Q: What does r2SCAN+rVV10 give for La2YInN (P4/mmm, no. 123)?
A: The unscreened free-carrier plasma energy ħω_p is 3.07 eV, the lowest plasmon frequency is 11.22 eV, the plasmonic quality factor −ε1/ε2 at 633 nm is 0.09, the solar absorptance αs (opaque) is 48 %, the visible light transmittance of a 10 nm film is 30 % and the width of the hyperbolic region is 0.00 eV.